Computed values

With LDA, we obtain for I substituting for Te (site 1 of 4) in AuGaTe2 (P1) (1 in 12) (remark: doubtful: it includes the strain energy of another functional's geometry) a substitution energy of -0.36 eV.
Calculations on a neutral selenium antisite on the tungsten site (Se$_{\mathrm{W}}$) (site 1 of 2) in ordered TaWS$_{1.5}$Se$_{2.5}$ (P3m1, trigonal) (supercell size: 48 atoms) with r2SCAN+SOC yield a density of states within about 0.4 eV of the Fermi level of 0.379 states/eV per atom.
Calculations on BiAsSe (C2/m) with HSE06+D3(BJ) yield a calculated band gap of 0.00 eV.
With r2SCAN, we obtain for a neutral nickel vacancy defect (Vac$_{\mathrm{Ni}}$) in YNi$_{3}$AlB (P6/mmm, hexagonal) (vs. pure elements, 36 atoms/cell) a formation energy of 2.06 eV.
Calculations on the (10-10) surface of Fe6Ge2P (P-62m) (10.9 Å film) with r2SCAN yield a density of states within about 0.2 eV of the Fermi level of 0.517 states/eV per atom, a spin polarisation near the Fermi level of -31.03 % and a largest spin moment on one atom of 2.877 μB.
Calculations on Ru substituting for V in AlB2-type VB2 (P6/mmm) (1 in 8) with BEEF-vdW (remark: doubtful: it includes the strain energy of another functional's geometry) yield a substitution energy of 2.88 eV.
Calculations on Bi substituting for Si in Pt3Si (C2/m) (1 in 8) with PBEsol yield a substitution energy of 3.21 eV.
With HSE06, we obtain for the (110) surface of MgFeRhPt (F-43m) (8.6 Å film) a magnetic moment of 1.07 μB/atom.
Calculations on the (111) surface of Na2PdH6 (Fm-3m) (16.7 Å film) with r2SCAN+rVV10 yield a surface energy of 0.29 J/m2.
Calculations on a neutral Co-on-Si antisite in Co4SiGe (Pmc21) (24-atom cell, from the pure elements) with PBEsol yield a formation energy of 2.18 eV.
With r2SCAN, we obtain for V4CuNi3 (Fmm2) a formation energy of -0.07 eV/atom.
Calculations on W$_{4}$AlSe$_{8}$ (F$\bar{4}$3m, cubic) with r2SCAN yield a lattice constant a of 10.22 Å.